## bare Si(001) slab with the (2×1) reconstruction, gain peak (mostly the Si-H stretch of SiH bonded to three Si) in the infrared difference spectrum (after less before, reacting groups only, field normal to the surface, 20 cm-1 line width) of the step SiH4(g) → SiH3* + H* (at neighbouring atoms of two dimers in one row (bare Si and bare Ge)), lateral cell size 2.4 nm²
r2SCAN+rVV10 results
remark: the product may have lower forms
harmonic vibrational frequency: 2148 cm⁻¹